## amorphous InGaZnO4 (a-InGaZnO4), O atom (bonded to 2 Ga and 1 Zn; 3.50 Å from the defect) at an O vacancy holding one H (charge +1; as H on metal; the missing O was bonded to 1 In and 3 Zn; nearest metals Zn at 1.8 Å, Zn at 2.0 Å, In at 2.2 Å, Zn at 2.6 Å and Ga at 3.3 Å)
r²SCAN results
remark: not checked against measurements; a learned potential made the glass; without the cell's charged background, about 0.2 eV higher per unit of positive charge; with the core hole its sign may differ
initial-state O 1s binding-energy shift (relative to its element's mean in the defect-free film): 0.05 eV
initial-state O 1s binding-energy shift (relative to the same atom without the defect): 0.01 eV